cubic NiO, +2.4% biaxial strain in the (001) plane by PBE (remark: not the ground state; doubtful) -> ρ 6.649 g/cc, mean nearest-neighbour distance 2.012 Å, distance from nickel to the closest atom in its first coordination shell 2.012 Å, strain along the (001) plane normal -4.266 %; vs experiment: unstrained NiO (fcc, Fm-3m): density 6.72 g/cm³
orthorhombic Si$_4$CGe$_3$ [Amm2], -1.5% uniaxial strain along [100] by GFN1-xTB (tight binding) -> V/N 19.5 Å3/atom